Calculations on MgPt₂Hg in P4/mmm with r²SCAN yield a magnetization M of 0.00 μB per atom.

Calculations on Nb₅B₈F₂ in Immm with r²SCAN yield a magnetization M of 0.00 μB per atom.